DFT results

VTa3C2 [Pm, monoclinic] by DFT-PBEsol → isotropic aggregate VP 5.748 km s⁻¹, transverse elastic wave velocity in the polycrystal 3.196 km s⁻¹, Debye temperature ΘD from the average sound velocity 451.4 K
CV2 [P-3m1, trigonal], uniaxial strain ε = +2.4% along [11-20] by DFT (LDA) (remark: doubtful: the cells may differ in a second way, such as a distortion that only some of them made, so their differences needn't come from the stated change) → near-Fermi-level density of states (DOS, window half-width ≈ 0.2 eV) 0.490 states/eV per atom, avg. Fermi velocity vF 3.675 10⁵ m/s, energy relative to the unstrained structure -6.457 meV per atom, σ (uniaxial, tension positive) 2.978 GPa
YCd2Si2 [I4/mmm, tetragonal] by DFT-PBEsol (remark: without LO-TO splitting) → ω_max(Γ) 429 cm-1
CdMgSSe [Pmc2_1, orthorhombic] by DFT-HSE06 → computed band-gap energy 2.86 eV